Computed values

PET-OMat-S (machine-learned potential) run on CuAgCdSiTe4 (space group C2) finished: mixing energy relative to Cu2CdSiTe4 and Ag2CdSiTe4 in the I-42m structure = 1.083 meV/atom